First-principles data

compound & symmetry & case & expt. & method & remark & result \\
\hline
β-CuCl & - & -1.6% uniaxial strain parallel to [1-100] & - & revPBE & - & lowest optical phonon at the zone centre (negative if imaginary) 27.31 cm⁻¹ \\
Ni₂CuSn & F-43m, no. 216 & - & - & MACE-MPA-0 (machine-learned potential) & - & lowest optical phonon at the zone centre (negative if imaginary) 126.0 cm⁻¹ \\
SbNbC₂ & R3m, no. 160 & - & - & PBE+D3(BJ) & - & lowest optical phonon at the zone centre (negative if imaginary) 73.51 cm⁻¹ \\
hexagonal La2O3 & P-3m1 & +0.75% biaxial strain in the (10-10) plane & unstrained La2O3 (P-3m1): electronic permittivity 4 (refractive index squared), refractive index 2.03 (at 589 nm, only one index listed) & DFT (PBEsol) & - & lowest optical phonon at the zone centre (negative if imaginary) 102.3 cm⁻¹; mean electronic relative permittivity 4.857; long-wavelength refractive index (mean over directions) 2.204 \\
TaNi₂ & I4/mmm, no. 139 & pressurized to 5 GPa & - & PET-MAD-S 1.6 (machine-learned potential) & - & lowest optical phonon at the zone centre (negative if imaginary) 184.2 cm⁻¹ \\
SnSi3 & P-3m1 & -0.5% biaxial strain in the (10-10) plane & - & DFT (PBEsol) & - & lowest optical phonon at the zone centre (negative if imaginary) 44.74 cm⁻¹ \\
CsYCd₈ & C2/m, no. 12 & - & - & PET-OMat-S (machine-learned potential) & - & lowest optical phonon at the zone centre (negative if imaginary) 23.39 cm⁻¹ \\
MgZnSe2 & P-4m2 & - & - & DFT (PBE) & - & lowest optical phonon at the zone centre (negative if imaginary) 72.27 cm⁻¹ \\
Ga3AlN2P2 & Cmm2 & - & - & PET-MAD-S 1.6 (machine-learned potential) & - & lowest optical phonon at the zone centre (negative if imaginary) 131.7 cm⁻¹ \\
FeAu₇ & Fm-3m, no. 225 & - & - & PET-OMat-S (machine-learned potential) & not the ground state & lowest optical phonon at the zone centre (negative if imaginary) 36.92 cm⁻¹ \\
ordered Ga₀.₅Al₀.₅P & P3m1, no. 156 & - & - & PET-MAD-S 1.6+D3(BJ) (machine-learned potential) & - & lowest optical phonon at the zone centre (negative if imaginary) 96.04 cm⁻¹ \\
ScInAlN₃ & P3m1, no. 156 & - & - & PET-OMat-S (machine-learned potential) & - & lowest optical phonon at the zone centre (negative if imaginary) 75.39 cm⁻¹ \\